Computed values

trigonal CrTe₂Tl(101̄1) surface (P3̄m1, no. 164), terminated by half a plane of Te, with half a plane of Cr, half a plane of Te and Tl beneath by r2SCAN+rVV10 -> work function φ 4.71 eV